DFT results

optB88-vdW//r2SCAN+rVV10 predicts that the reaction [C6H13S]* + Ru(tmm)(CO)3 → [C6H13S]Ru(tmm)(CO)2* + CO (Ru(tmm)(CO)3 = tricarbonyl(trimethylenemethane)ruthenium) at a full inhibitor layer of hexanethiol (bound by HexSH → C6H13S* + ½ H2; 5.7 per nm²) on clean Ru(0001) (lateral cell area: 1.57 nm²) (remark: not checked against measurements; a higher saddle may lie on the way; from a constrained structure, not a true saddle) has an apparent barrier (transition state vs. separated reactants) of 2.62 eV and an activation barrier from the adsorbed state of 3.03 eV.